Ge3 Ir1 Ni4 Y2 in P-4m2, No. 115 was studied in DFT-r2SCAN, where its electronic DOS at the Fermi energy equals 0.80 per eV per atom.